DFT results

* monoclinic BaCuMnTe$_{3}$ (space group P2$_{1}$/m, No. 11): vdW-DF electronic DOS in a window of about ±0.4 eV centered on the Fermi energy 0.423 states/eV per atom, spin polarization near E$_{F}$ 76.86 %, largest single-site spin moment (m$_{max}$) 3.963 μ_B
* Au₂LuLaO₆ (space group R32, no. 155): DFT-r2SCAN E$_{f}$ -1.74 eV atom⁻¹
* orthorhombic Y$_{2}$TaCo$_{2}$ (space group Immm, No. 71), +1.5% (001) biaxial strain: SevenNet-0 (machine-learned potential) strain energy per atom 2.617 meV/atom, ⟨σ$_{∥}$⟩ (tension positive) 1.064 GPa
* cubic MnCo$_{2}$Pb (space group Fm$\bar{3}$m, No. 225), under uniaxial strain of +1.5% in the [001] direction, other dimensions fixed: PBEsol+DMFT max. long-lived d moment (PM state) 3.611 μ_B, maximum instantaneous local moment of a d shell 3.748 μ_B
* hexagonal La$_{3}$Co$_{2}$NiSn$_{3}$ (space group P$\bar{6}$2m, No. 189): DFT-r2SCAN bulk modulus 88 GPa
* NiPt4Ag3 (space group P3m1): DFT-r2SCAN (remark: doubtful: it includes the strain energy of another functional's geometry) E$_{f}$ 0.06 eV atom⁻¹
* LuTaSe4 (space group P2/c), at 1 GPa: HSE12s calculated minimum vertical band gap 1.202 eV
* rhombohedral SnSi$_{5}$C$_{6}$ (space group R3, No. 146), -3% uniaxial deformation along [0001]: DFT (LDA) m$_{h}$* (harmonic average over directions) 0.699 m_0